Simulation summary

Formula & System & Functional & Remark & Result \\
\hline
Mo(110)-(2×1)-O (θ = 1/2, 3-fold hollow sites) & O atom (bonded to Ru) of intact adsorbed RuO4, surface coverage 0.89 nm⁻² & RPBE ΔSCF on r2SCAN+rVV10 geometries & not checked against measurements; partly dissociated, with a bond stretched by over 18%; at best metastable, as a reacted form is lower; a bond of the surface opens & O 1s BE shift (after adding the work function of the surface without adsorbates, reference: O attached to Ru in RuO$_4$ vapor) -3.78 eV \\
a 4-atom Ir cluster on Si(111), with one CH3 on each top Si atom & lowest form found, unreacted with the surface & PBEsol & the same calculation in r2SCAN+rVV10 missed its lab check; may include a change of the surface itself; an atom lies within the surface; includes the cost of raising sunken adatoms to the surface; rests on an intact structure that is metastable against reacting with the surface & binding energy per atom relative to isolated adatoms (positive = bound) -0.39 eV; E$_{detach}$ (one atom to an isolated adatom) 1.29 eV \\